InYSe2 (R-3m, rhombohedral), free carriers (electrons)
functional: r²SCAN+SOC
remark: The undoped crystal's own electrons and holes change the coefficient by 10 μV/K or more up to 10¹⁸ per cm³ at 900 K, and the second set's often at heavier doping and lower temperature too. Those values hang on the gap, and on giving electrons and holes the same relaxation time. r2SCAN usually makes a gap too narrow. HSE06 gives these bands a gap of 1.15 eV
S (900 K, doping 1e+18 cm⁻³): -340 μV/K
S (900 K, doping 1e+19 cm⁻³): -567 μV/K
S (900 K, doping 1e+20 cm⁻³): -378 μV/K
S (900 K, doping 1e+21 cm⁻³): -189 μV/K

Ni4Ti3Sb4 (I-42m, tetragonal), holes in the valence band
functional: HSE06+SOC
S (900 K, doping 1e+18 cm⁻³): 73 μV/K
S (900 K, doping 1e+19 cm⁻³): 490 μV/K
S (900 K, doping 1e+20 cm⁻³): 367 μV/K
S (900 K, doping 1e+21 cm⁻³): 186 μV/K

Cs2PdSb2 (Cmcm), electrons
functional: r²SCAN+SOC
remark: The undoped crystal's own electrons and holes change the coefficient by 10 μV/K or more up to 10¹⁹ per cm³ at 900 K, and the second set's often at heavier doping and lower temperature too. Those values hang on the gap, and on giving electrons and holes the same relaxation time. HSE06 gives these bands a gap of 1.23 eV
S (900 K, doping 1e+18 cm⁻³): -454 μV/K
S (900 K, doping 1e+19 cm⁻³): -507 μV/K
S (900 K, doping 1e+20 cm⁻³): -323 μV/K
S (900 K, doping 1e+21 cm⁻³): -137 μV/K

NaLi3N4H8 (I-4, tetragonal), holes in the valence band
functional: r²SCAN+SOC
remark: The holes are so heavy that they may hop rather than move in bands, which the calculation assumes
S (900 K, doping 1e+18 cm⁻³): 883 μV/K
S (900 K, doping 1e+19 cm⁻³): 684 μV/K
S (900 K, doping 1e+20 cm⁻³): 486 μV/K
S (900 K, doping 1e+21 cm⁻³): 286 μV/K

Ag2SrSiSe4 (I222, orthorhombic), free carriers (electrons)
functional: r²SCAN+SOC
remark: The undoped crystal's own electrons and holes change the coefficient by 10 μV/K or more up to 10¹⁸ per cm³ at 900 K, and the second set's often at heavier doping and lower temperature too. Those values hang on the gap, and on giving electrons and holes the same relaxation time. r2SCAN usually makes a gap too narrow. HSE06 gives these bands a gap of 0.97 eV
S (900 K, doping 1e+18 cm⁻³): -268 μV/K
S (900 K, doping 1e+19 cm⁻³): -273 μV/K
S (900 K, doping 1e+20 cm⁻³): -130 μV/K

CaMgSn (Pnma), electrons
functional: r²SCAN+SOC
remark: The undoped crystal's own electrons and holes change the coefficient by 10 μV/K or more up to 10²⁰ per cm³ at 300 K, up to 10²⁰ at 600 K and up to 10²⁰ at 900 K, and the second set's often at heavier doping and lower temperature too. Those values hang on the overlap, and on giving electrons and holes the same relaxation time. r2SCAN can close a real gap. HSE06 gives these bands no gap
S (900 K, doping 1e+18 cm⁻³): -40 μV/K
S (900 K, doping 1e+19 cm⁻³): -44 μV/K
S (900 K, doping 1e+20 cm⁻³): -82 μV/K
S (900 K, doping 1e+21 cm⁻³): -113 μV/K

Al2Ca3As4 (C2/c, monoclinic), holes in the valence band
functional: HSE06+SOC
S (900 K, doping 1e+18 cm⁻³): 525 μV/K
S (900 K, doping 1e+19 cm⁻³): 330 μV/K
S (900 K, doping 1e+20 cm⁻³): 156 μV/K
S (900 K, doping 1e+21 cm⁻³): 54 μV/K

alpha-AlLiO2, holes in the valence band
functional: HSE06+SOC
S (900 K, doping 1e+18 cm⁻³): 858 μV/K
S (900 K, doping 1e+19 cm⁻³): 660 μV/K
S (900 K, doping 1e+20 cm⁻³): 462 μV/K
S (900 K, doping 1e+21 cm⁻³): 269 μV/K